[RPBE-D3//r2SCAN+rVV10] atomic Br adsorbed on Si(100)-(2×1), with one Cl on each dimer atom, areal density of adsorbates: 0.85 nm⁻² (remark: not checked against measurements; a bond of the surface opens): energy of adsorption, negative when adsorption is favorable = -0.67 eV, energy of adsorption from half an isolated Br2 molecule = 0.45 eV
[HSE06-D3//r2SCAN+rVV10] Si(nPr)(OMe)3 adsorbed on amorphous HfO2 with 6.7 OH per nm², not dissociated, surface concentration 0.42E14 cm-2 (remark: not checked against measurements; one small patch, and a learned potential made the glass): energy of adsorption, negative when adsorption is favorable = -1.61 eV